Calculated properties

Calculations on Cu3Au-type TiIr<sub>3</sub> with r²SCAN yield a unit-cell parameter a of 3.857 Å, a calculated density of 18.07 g/cc, a mean nearest-neighbor separation of 2.727 Å and an average distance between Ti and its 12 nearest neighbours of 2.728 Å. In experiments on it, a = 3.85 Å (AuCu3 type). With PET-OMat-S (machine-learned potential), we obtain for HfNbTa<sub>2</sub>C<sub>4</sub> (hafnium niobium tantalum carbide) [P2/m, no. 10] (remark: without LO-TO splitting) a highest optical phonon frequency at Γ of 696 1/cm. Calculations on Li3TaSSe3 [R3m] with r²SCAN (remark: doubtful) yield an average electron effective mass of 1.71 m_e. Calculations on Na<sub>2</sub>CdPbS<sub>2</sub>Se<sub>2</sub> [Fmm2, no. 42] with PBEsol yield a Debye temperature from elastic constants of 128.8 K. With HSE06+D3(BJ), we obtain for TaW3Se7Te [P3m1] a ΔH<sub>f</sub> of -0.63 eV atom⁻¹. Calculations on β-Ta<sub>2</sub>N with vdW-DF3-opt1 yield a V/N of 13.2 Å3/atom. Calculations on intermetallic Zr<sub>3</sub>Ag<sub>3</sub>Cu<sub>2</sub> [P-62m, no. 189] with HSEsol yield a calculated VBM–CBM gap of 0.00 eV. Calculations on BaZn<sub>2</sub>GaGe (barium zinc gallium germanide) [I-4m2, no. 119] with PBEsol yield a V/N of 21.2 Å3/atom.